| Formula | System | Method | Remark | Energy of the segregated solute minus that at its most stable site in bulk Ru [eV] |
|---|---|---|---|---|
| Cl diffusion along the coincidence interface of Ru(0001) with Si-terminated 3C-SiC(111) | commensurate 4:3 interface supercell, rotated 30°, SiC strained 1.4%/1.4% | r2SCAN | this method missed its lab check; an idealized interface | -2.01 |
| Ni diffusion along the (10-12)[1-210] symmetric tilt grain boundary in hcp Ru | - | r2SCAN | this method missed its lab check | -0.56 |